First-principles data

1. Al6As2PSb3 [Cm]: HSE06 calculated Eg^dir 1.179 eV
2. HfTaB2 [No. 123], (110) surface, 7.0 Å film: r²SCAN (remark: doubtful) density of states N(E) averaged over approximately EF ± 0.2 eV 0.627 states/eV per atom
3. InAlO3 [No. 12]: WC (remark: doubtful) hole conductivity effective mass (directional harmonic mean) 4.073 mₑ
4. Ga3AlN4 [No. 156]: WC calculated max. energy gap near EF 2.566 eV, calculated occupied-unoccupied gap 2.566 eV [experiment: Al0.25Ga0.75N (alloy, amorphous): optical gap 4.1 eV (film, from transmission cutoff near 300 nm, UV-visible transmission)]
5. Ta, (001)-oriented film, about 10 Å thick: optB86b-vdW density of states N(E) averaged over approximately EF ± 0.2 eV 0.852 states/eV per atom
6. Ta2WCN2 [No. 38], (010) surface, 4.4 Å film: PBEsol density of states N(E) averaged over approximately EF ± 0.2 eV 0.894 states/eV per atom
7. TiN, neutral interstitial H atom, 32-atom cell, Ti-rich: r²SCAN ΔEf 2.5 eV
8. NiCuAl [No. 156], Pt dopant on a Ni site, 1 in 9: PBE energy of substitution -0.8 eV
9. ScIn3N4 [No. 123], neutral In vacancy (site 2 of 2), under -3% of biaxial strain in the (001) plane, 32-atom cell, from the pure elements: PBE (remark: doubtful: it includes the strain energy of another functional's geometry) ΔEf 2.9 eV
10. AgAu2 [Immm], (010) surface, 8.2 Å film: PBEsol γ_surf 1.2 J/m^2
11. wurtzite BP, (11-20) surface, 7.9 Å film: PBE+D3(BJ) calculated bandgap energy 1.1 eV [experiment: bulk BP (sphalerite): band gap 2.1 eV (298 K, approximate)]
12. In4N3Cl3 [No. 8]: PBEsol average volume per atom 21 A^3/atom
13. SnPb3I8 [No. 164]: PBE+D3(BJ) elastic tensor component C44 7.05 GPa, highest zone-center phonon frequency of the computed cell 121.5 cm⁻¹, alloy formation enthalpy from the P-3m1 parent compounds PbI2 and SnI2 0.297 meV/atom, Poisson's ratio νH in the Hill approximation 0.283
14. Mg3Hg3SeS5 [No. 8]: AM05 average volume per atom 25 A^3/atom
15. HfPbSi4N8 [No. 1]: r²SCAN (remark: doubtful: it includes the strain energy of another functional's geometry) alloy formation enthalpy from the Cc parent compounds PbSi2N4 and HfSi2N4 23.89 meV/atom
16. Ti4InAlN2 [No. 187], neutral interstitial Al, 32-atom cell, from the pure elements: PBE ΔEf 2.5 eV
17. MgCdZnO3 [No. 8], Ag dopant on a Cd site (site 1 of 2), 25% Ag: r²SCAN total magnetic moment per cell 1 μ_B, highest spin moment of any atom 0.334 μ_B
18. rhombohedral BiFeO3, neutral Bi vacancy, 30-atom cell: WC total magnetic moment per cell 1 μ_B, highest spin moment of any atom 3.692 μ_B
19. In5GaAs2N4 [No. 8]: PBE density of states N(E) averaged over approximately EF ± 0.4 eV 0.065 states/eV per atom, alloy formation enthalpy from the Cm parent compounds In5GaAs6 and In5GaN6 116.0 meV/atom
20. Cs2FI [No. 166], (11-20) surface, 7.2 Å film: HSE06@PBE calculated bandgap energy 4.2 eV
21. TaMo2ReS8 [Pmm2], neutral Mo interstitial, 24-atom cell: HSE06 (remark: doubtful) total magnetic moment per cell 0.000 μ_B
22. H4CoO2Cl2 [No. 12], Ni dopant on a Co site, 1 in 4: WC total magnetic moment per cell 11 μ_B, highest spin moment of any atom 2.495 μ_B
23. TiCrO4 [No. 31], (100) surface, 7.3 Å film: WC net magnetic moment μ 0.3 μB/atom
24. LaRu3SiSb [No. 187], (11-20) surface, 11.5 Å film: PBEsol density of states N(E) averaged over approximately EF ± 0.2 eV 0.828 states/eV per atom